Within r²SCAN with HSE06's shift, amorphous Hf50Sr35Al15 oxide (remark: a learned potential made the glass) is found to have a calculated Tauc gap of 5.54 eV and a refractive index at 633 nm of 1.894.

Within r²SCAN with HSE06's shift, amorphous Al oxide (remark: a learned potential made the glass) is found to have a calculated Tauc gap of 5.48 eV and a refractive index at 633 nm of 1.670.

Within r²SCAN with HSE06's shift, melt-quenched amorphous Si–Al–O–N (38.4 at.% Si, 4.3 at.% Al, 5.7 at.% O and 51.6 at.% N) (remark: a learned potential made the glass) is found to have a calculated Tauc gap of 4.75 eV and a refractive index at 633 nm of 2.004.

melt-quenched amorphous Ti23.9La6.1Nb3.7O66.3 was studied in r²SCAN with HSE06's shift (remark: a learned potential made the glass), where its calculated Tauc gap equals 4.13 eV and its refractive index at 633 nm equals 2.319.

Within r²SCAN with HSE06's shift, melt-quenched amorphous AsSeS (atomic ratio As:Se:S = 46:34:20) (remark: a learned potential made the glass; this method failed a lab check: Tauc gap, between like materials) is found to have a calculated Tauc gap of 1.50 eV.

melt-quenched amorphous La22.3Hf11Al4.5O62.2 was studied in r²SCAN with HSE06's shift (remark: a learned potential made the glass), where its calculated Tauc gap equals 5.39 eV and its refractive index at 633 nm equals 2.035.

Within r²SCAN with HSE06's shift, melt-quenched amorphous La–Al–O–N (33.9 at.% La, 11.3 at.% Al, 29.1 at.% O and 25.8 at.% N) (remark: a learned potential made the glass) is found to have a calculated Tauc gap of 2.96 eV and a refractive index at 633 nm of 2.346.

melt-quenched amorphous Ta19.3Si8.4Hf2.4O69.9 was studied in r²SCAN with HSE06's shift (remark: a learned potential made the glass), where its calculated Tauc gap equals 4.88 eV and its refractive index at 633 nm equals 1.892.

melt-quenched amorphous Ge28.8Al5.5O65.8 was studied in r²SCAN with HSE06's shift (remark: a learned potential made the glass), where its calculated Tauc gap equals 4.58 eV and its refractive index at 633 nm equals 1.643.

Within r²SCAN with HSE06's shift, melt-quenched amorphous Sn21.6Zn8.2In7.5O62.7 (remark: a learned potential made the glass) is found to have a calculated Tauc gap of 2.11 eV and a refractive index at 633 nm of 2.087.

Within r²SCAN with HSE06's shift, melt-quenched amorphous GeAsTeSe (atomic ratio Ge:As:Te:Se = 41:20:31:8) (remark: a learned potential made the glass; this method failed a lab check: Tauc gap, between like materials) is found to have a calculated Tauc gap of 0.524 eV.

melt-quenched amorphous Si–Ca–O–N (33.8 at.% Si, 10.1 at.% Ca, 12.9 at.% O and 43.2 at.% N) was studied in r²SCAN with HSE06's shift (remark: a learned potential made the glass), where its calculated Tauc gap equals 4.83 eV and its refractive index at 633 nm equals 1.946.

Within r²SCAN with HSE06's shift, melt-quenched amorphous Zr–Hf–Si–Al–O–N (20.5 at.% Zr, 11.9 at.% Hf, 2.6 at.% Si, 2.2 at.% Al, 41.4 at.% O and 21.3 at.% N) (remark: a learned potential made the glass) is found to have a calculated Tauc gap of 3.52 eV and a refractive index at 633 nm of 2.377.

melt-quenched amorphous AgAsSe (atomic ratio Ag:As:Se = 23:26:51) was studied in r²SCAN with HSE06's shift (remark: a learned potential made the glass; this method failed a lab check: Tauc gap, between like materials), where its calculated Tauc gap equals 1.05 eV.

Within r²SCAN with HSE06's shift, melt-quenched amorphous Zr–La–O–N (32.3 at.% Zr, 2.8 at.% La, 57.1 at.% O and 7.8 at.% N) (remark: a learned potential made the glass) is found to have a calculated Tauc gap of 3.98 eV and a refractive index at 633 nm of 2.284.

melt-quenched amorphous Si20.9Ge10.8Al2O66.3 was studied in r²SCAN with HSE06's shift (remark: a learned potential made the glass), where its calculated Tauc gap equals 5.94 eV and its refractive index at 633 nm equals 1.525.

Within r²SCAN with HSE06's shift, melt-quenched amorphous Si–Ca–O–N (37.8 at.% Si, 4.2 at.% Ca, 14.5 at.% O and 43.5 at.% N) (remark: a learned potential made the glass) is found to have a calculated Tauc gap of 4.98 eV and a refractive index at 633 nm of 1.919.

melt-quenched amorphous Hf–Si–Al–O–N (20.6 at.% Hf, 9.4 at.% Si, 7.5 at.% Al, 45 at.% O and 17.5 at.% N) was studied in r²SCAN with HSE06's shift (remark: a learned potential made the glass), where its calculated Tauc gap equals 4.11 eV and its refractive index at 633 nm equals 2.099.

amorphous Sb29Ge20Si20Te31 was studied in r²SCAN with HSE06's shift (remark: a learned potential made the glass; this method failed a lab check: Tauc gap, between like materials), where its calculated Tauc gap equals 0.389 eV.

amorphous Si74Mg26 oxynitride with 45% N was studied in r²SCAN with HSE06's shift (remark: a learned potential made the glass), where its calculated Tauc gap equals 5.36 eV and its refractive index at 633 nm equals 1.780.

amorphous Hf57La32Si11 oxide was studied in r²SCAN with HSE06's shift (remark: a learned potential made the glass), where its calculated Tauc gap equals 5.65 eV and its refractive index at 633 nm equals 1.987.

melt-quenched amorphous Si27.7Ti5.7O66.7 was studied in r²SCAN with HSE06's shift (remark: a learned potential made the glass), where its calculated Tauc gap equals 5.10 eV and its refractive index at 633 nm equals 1.571.

melt-quenched amorphous Si9.3Al7.3Te18O65.5 was studied in r²SCAN with HSE06's shift (remark: a learned potential made the glass), where its calculated Tauc gap equals 3.88 eV and its refractive index at 633 nm equals 1.868.

Within r²SCAN with HSE06's shift, melt-quenched amorphous Ta22.2Hf3Zr2.4Ti2.1O70.4 (remark: a learned potential made the glass) is found to have a calculated Tauc gap of 4.60 eV and a refractive index at 633 nm of 2.122.

amorphous Hf75Ta15Al10 oxide was studied in r²SCAN with HSE06's shift (remark: a learned potential made the glass), where its calculated Tauc gap equals 5.13 eV and its refractive index at 633 nm equals 2.089.

amorphous Ge15As7Se78 was studied in r²SCAN with HSE06's shift (remark: a learned potential made the glass; this method failed a lab check: Tauc gap, between like materials), where its calculated Tauc gap equals 1.75 eV.

Within r²SCAN with HSE06's shift, melt-quenched amorphous Ge17.5Ti7.3Nb2Te6.3O67 (remark: a learned potential made the glass) is found to have a calculated Tauc gap of 4.08 eV and a refractive index at 633 nm of 1.927.

melt-quenched amorphous Al26.9La10.3Ti2.4O60.5 was studied in r²SCAN with HSE06's shift (remark: a learned potential made the glass), where its calculated Tauc gap equals 4.83 eV and its refractive index at 633 nm equals 1.828.

melt-quenched amorphous Zr27.3Si6O66.7 was studied in r²SCAN with HSE06's shift (remark: a learned potential made the glass), where its calculated Tauc gap equals 5.19 eV and its refractive index at 633 nm equals 2.091.

melt-quenched amorphous GeTeSe (atomic ratio Ge:Te:Se = 44:18:38) was studied in r²SCAN with HSE06's shift (remark: a learned potential made the glass; this method failed a lab check: Tauc gap, between like materials), where its calculated Tauc gap equals 0.800 eV.

Within r²SCAN with HSE06's shift, melt-quenched amorphous Hf25Nb5.2Si2.3O67.5 (remark: a learned potential made the glass) is found to have a calculated Tauc gap of 4.40 eV and a refractive index at 633 nm of 2.062.

Within r²SCAN with HSE06's shift, melt-quenched amorphous GeSbTeSe (atomic ratio Ge:Sb:Te:Se = 27:22:9:42) (remark: a learned potential made the glass; this method failed a lab check: Tauc gap, between like materials) is found to have a calculated Tauc gap of 0.755 eV.